Simulation summary

| Formula | Symmetry | Case | Method | Remark | Result |
|---|---|---|---|---|---|
| KAgBr2 | P-3m1 | (10-10) surface, 3.7 Å film | PBE+D3 | doubtful: it includes the strain energy of another functional's geometry | surface energy per unit area 0.3 J/m² |
| Mo2W(100) surface | No. 69 | 7.8-Å-thick slab | r²SCAN | - | average DOS within approximately ±0.2 eV of the Fermi level 1.083 states/eV per atom |